Calculated properties

AM05 gives hexagonal Ti6Bi2P (10-10) (space group #189) (d_slab = 12.5 Å) a work function of 3.52 eV. HSE predicts that trigonal Hf2NbC3 (10-10) (space group #164) (d_slab = 5.6 Å) has a work function of 3.56 eV. SCAN+rVV10 predicts that orthorhombic TiTaAl4 (010) (space group #63) (d_slab = 18.2 Å) has a work function of 4.23 eV. GGA-PBEsol predicts that orthorhombic Fe3Al2 (100) (space group #43) (d_slab = 6.4 Å) (remark: doubtful: the cells may differ in a second way, such as a distortion that only some of them made, so their differences needn't come from the stated change) has a work function of 4.76 eV.